Simulation summary

Calculations on an O atom (bonded to 2 In and 2 Zn; 2.52 Å from the defect) at an O vacancy holding one H (charge +1; as H on metal; the missing O was bonded to 2 In, 1 Ga and 1 Zn; nearest metals Ga at 1.8 Å, Zn at 2.2 Å, In at 2.6 Å, In at 2.8 Å and Ga at 3.3 Å) in amorphous InGaZnO4 cooled from the melt at 270 K/ps with DFT (r2SCAN) (remark: not checked against measurements; a learned potential made the glass; without the cell's charged background, about 0.2 eV higher per unit of positive charge; with the core hole its sign may differ) yield an O 1s binding energy shift without final-state effects, relative to the O average in the defect-free film of -0.16 eV and an O 1s BE shift (initial state only, same atom, defective minus pristine) of 0.41 eV.

With optB86b-vdW on r²SCAN geometries, we obtain for dissolved Si in TiN in Fm-3m (rich limits set by the pure elements or spontaneous vacancies, ignoring other compounds) (remark: the same calculation in r2SCAN missed its lab check) a Q (V_Ti mechanism, equilibrium, Ti-rich, from the most stable site) of 5.90 eV, a Q (V_N mechanism, equilibrium, Ti-rich, from the most stable site) of 3.69 eV, a Q (V_Ti mechanism, equilibrium, N-rich, from the most stable site) of 3.38 eV and a Q (V_N mechanism, equilibrium, N-rich, from the most stable site) of 11.23 eV.

With PBE0-D3(BJ)//ωB97X-D3(BJ), we obtain for the electron-impact fragmentation of TiF(NH2) gas into the cation Ti(NH2)⁺ and the atomic anion F⁻ (remark: not checked against measurements) a 0 K thermochemical threshold energy of 9.41 eV.

With DFT (r2SCAN), we obtain for an O atom (bonded to 1 In, 2 Ga and 1 Zn; to 1 In, 1 Ga and 1 Zn without the defect; 2.70 Å from the defect) at interstitial H (charge -1; as H on metal; nearest metals Zn at 1.7 Å, Zn at 1.7 Å, In at 3.0 Å, In at 3.2 Å and Ga at 3.3 Å) in amorphous In-Ga-Zn oxide (In:Ga:Zn = 3:1:2) (remark: not checked against measurements; a learned potential made the glass; the structure isn't a minimum in HSE06; usually not the lowest form at this charge; includes a lasting rearrangement of the glass; without the cell's charged background, about 0.2 eV higher per unit of positive charge; with the core hole its sign may differ) an O 1s binding energy shift without final-state effects, relative to the O average in the defect-free film of -0.13 eV and an O 1s BE shift (initial state only, same atom, defective minus pristine) of 0.06 eV.

Calculations on the aqueous cleavage of the Si-O bond of SiF3-OSi(OH)3 (a cluster model of SiO2) by HF2⁻ (3 further explicit waters, etchant at 1 mol/L, associative path) with LC-ωPBE-D3(BJ)/SMD//B3LYP-D4 (remark: this method missed its lab check) yield a G_rel of the 4th TS (Si–O bond-breaking step, 25 °C, separated reactants as reference) of -15.9 kJ mol⁻¹ and a relative Gibbs energy of the post-reaction complex (25 °C, separated reactants as zero) of -45.7 kJ mol⁻¹.

With DFT (r2SCAN), we obtain for polar o-Hf0.5Zr0.5O2 with 6.25% of the cations replaced by Y and 1.56% of the O sites left vacant as compensation ((001) film, -1% biaxial strain, Hf15Zr15Y2O63 SQS cell, homogeneous polarization switching via the tetragonal phase) (remark: the same calculation in r2SCAN+rVV10 missed its lab check; real films switch at far lower fields) an intrinsic switching field from the maximum slope of the energy path, forward of 10.6 MV/cm and an intrinsic switching field from the maximum slope of the energy path, backward of 7.6 MV/cm.

With rev-vdW-DF2//r²SCAN+rVV10, we obtain for the reaction Hf(NMe2)4 → Hf(NMe2)3* + NMe2* (Hf(NMe2)4 = tetrakis(dimethylamido)hafnium) at a full inhibitor layer of (dimethylamino)trimethylsilane (bound by SiMe3(NMe2) → SiC5H14N* + ½ H2; 2.0 per nm²) on clean (110) facet of W (A = 1.48 nm² per cell) (remark: not checked against measurements; other bonds change too; the inhibitors move aside, over an unknown barrier) a ΔE, separated reactants → adsorbed products of 1.13 eV.

Calculations on Cu5Sn2S7 in C2 (r2SCAN-relaxed structure, b < c < a) with hybrid DFT (HSE06) yield a ρ×λ figure of merit (constant mean free path, from the isotropic average of the conductivity tensor) of 36.7 ×10⁻¹⁶ Ω m².

Calculations on a carbon atom occupying a nitrogen lattice site in AlN (aluminium nitride) (net magnetization 0 μB (q = +5), 1 μB (q = +4), metastable geometry for q = +4) with DFT (r2SCAN) (remark: it has rearranged away from the named sites; an unsure charge correction; one charge would lose its carrier to a band) yield a ΔQ (+5/+4) of 2.17 amu^½ Å and a largest single-atom relaxation between charge states +5 and +4 of 0.24 Å.

Calculations on O2 as a molecular interstitial in an amorphous oxide with cation composition Ga:Zn = 1:5 (mean over near-void sites) with DD-PBE0 (remark: a learned potential made the glass; not checked against measurements, and a related check on crystals missed) yield a (2-/0) charge transition level below the CBM of 1.32 eV, a (-/0) charge transition level below the CBM of 1.44 eV and a (2-/-) charge transition level below the CBM of 1.14 eV.

Calculations on the gas-phase reaction WO → W + O with a collision-limit estimate on PBE0-D3(BJ) (remark: not checked against measurements; spin-orbit coupling is treated only roughly; a ground state's spin is unsure) yield a log10 of an upper bound on the high-pressure rate constant in s⁻¹ at 200 °C of -55.0, a log10 of an upper bound on the high-pressure rate constant in s⁻¹ at 300 °C of -42.6 and a log10 of an upper bound on the high-pressure rate constant in s⁻¹ at 400 °C of -33.9.

With r²SCAN on HSE06 geometries, we obtain for a complex of a fluorine atom occupying a carbon lattice site and a carbon vacancy in 4H-carborundum in P63mc (4H polytype, charge +2, spin 1/2, on the quasi-cubic site of C and the quasi-cubic site of C, about C1 symmetry, nucleus: Si with 2 C at 2.01 to 2.04 Å and 3 Si at 2.35 to 2.65 Å, 2.65 Å from the atom with the most spin) a site spin magnetisation (Voronoi-cell integration) of 0.098 electrons.

With B2GP-PLYP-D3(BJ)//ωB97X-D3(BJ), we obtain for the gas-phase dissociative ionization e⁻ + AlHPh → AlPh + H⁺ + 2 e⁻ (remark: not checked against measurements) a 0 K thermochemical threshold energy of 15.51 eV.

With r²SCAN+rVV10, we obtain for the removal of one surface atom as H2O(g) on originally adsorbate-free (111) facet of bixbyite Y2O3 after an uptake of 1.5 HCl per nm² (surface area of 1.94 nm² per cell) (remark: not checked against measurements; an upper bound) a lowest removal energy found among the sites, with any ligands supplied by the surface of 3.49 eV.

With r²SCAN+rVV10, we obtain for ClF3 on p(2×2)-O/Ru(0001), 0.25 ML O in hcp hollows (molecularly adsorbed at 0.99 per nm²) (remark: partly dissociated, with a bond stretched by over 18%; at best metastable, as a reacted form is lower in r2SCAN+rVV10) a surface preparation energy (distortion to the adsorption geometry) of 0.12 eV, an E_def(adsorbate) of 1.05 eV, an E_int between the deformed adsorbate and surface of -2.33 eV, a nonlocal correlation contribution to the adsorption energy (dispersion) of -0.28 eV, a zero-point energy change upon adsorption (ΔZPE) of -0.02 eV and a top harmonic vibrational wavenumber of the adsorbate of 613 1/cm.

Calculations on a C atom (in C4H8O; bonded to H, O and C, and to O of the surface) of reacted butanal (turned into C4H9O2 (with OH from the slab, on Si)) on α-cristobalite SiO2(101) with 4.9 single silanols per nm² (coverage 0.61 per nm²) with r²SCAN on r²SCAN+rVV10 geometries (remark: other products may be lower) yield a Q_Bader of C (ground state) of 1.06 e, a Bader charge of C with the core hole (hole charge included) of -0.04 e and an increase in the adsorbate's Bader electron population with the core hole (an overestimate of the charge transfer) of 0.63.